Simulation summary

## LiHf2Ir5B2 (P4/mbm)
DFT-PBE results
calculated density: 16.61 g/cc
energy relative to competing phases: 52 meV/atom
cohesive energy per atom: 7.09 eV atom⁻¹
total DOS at the Fermi energy: 0.25 per eV per atom